CSi7 [Amm2], neutral C monovacancy, Si-rich environment, 32 atoms per supercell / PET-OMat-S (machine-learned potential) / formation energy 2.8 eV
B2 AlRu, neutral Ru monovacancy, Ru-rich environment, 32 atoms per supercell / optB88-vdW (remark: doubtful: it includes the strain energy of another functional's geometry) / formation energy 1.3 eV
NaReO4 [C2/c], neutral Na vacancy, 24-atom cell, from the pure elements / r²SCAN / formation energy 6.3 eV
half-Heusler SnMnAu, neutral antisite Sn on the Mn sublattice, supercell size: 24 atoms, reference: pure elements / PET-OMat-S (machine-learned potential) / formation energy 0.0 eV
rhombohedral Al4C3 [R-3m], neutral C vacancy (6-fold site), under +1.5% of biaxial strain in the (0001) plane, 49-atom cell, Al-rich / WC (remark: doubtful: it includes the strain energy of another functional's geometry) / formation energy 2.4 eV
half-Heusler FeNbSb, neutral Fe monovacancy, supercell size: 24 atoms, reference: pure elements / SevenNet-l3i5 (machine-learned potential) / formation energy 1.6 eV
Zn3SSeTe [P3m1], neutral antisite S on the Se sublattice, supercell size: 24 atoms, reference: pure elements / PET-OMat-S (machine-learned potential) / formation energy -0.1 eV
ordered RuGe0.75Si0.25 [R3], neutral antisite Ru on the Si sublattice, supercell size: 32 atoms, reference: pure elements / SCAN (remark: doubtful: it includes the strain energy of another functional's geometry) / formation energy 3.0 eV
ScInN2 [R-3m], neutral Sc-on-In antisite, 28-atom cell, from the pure elements / DFT-LDA (remark: doubtful: it includes the strain energy of another functional's geometry) / formation energy -4.6 eV
ZnCu2 [I4/mmm], neutral O in an interstitial position, supercell size: 27 atoms, reference: pure elements / GGA-PBEsol / formation energy 0.1 eV
YSc2In2N5 [R3m], neutral Sc-on-In antisite (site 1 of 2), 30-atom cell, from the pure elements / r²SCAN / formation energy -4.3 eV
Pb5SnS4Se2 [P2/m], neutral antisite S on the Pb sublattice (site 3 of 3), supercell size: 24 atoms, reference: pure elements / GGA-PBEsol / formation energy 2.8 eV
Mg2CdZn3S6 [P3m1], neutral Mg-on-Zn antisite (site 1 of 3), 36-atom cell, from the pure elements / DFT-LDA / formation energy -1.3 eV
Sn2Zr2S3Se5 [P1], neutral Sn monovacancy (next to 1 S and 5 Se), supercell size: 24 atoms, reference: pure elements / PET-MAD-S 1.6+D3(BJ) (machine-learned potential) / formation energy 3.7 eV
GaAlCu2O4 [P-3m1], neutral Cu monovacancy, supercell size: 32 atoms, reference: pure elements / MACE-MPA-0 (machine-learned potential) / formation energy 0.7 eV
Hf2Zr2CN2 [R3m], neutral Hf interstitial, 28-atom cell, from the pure elements / WC (remark: doubtful: it includes the strain energy of another functional's geometry) / formation energy 6.9 eV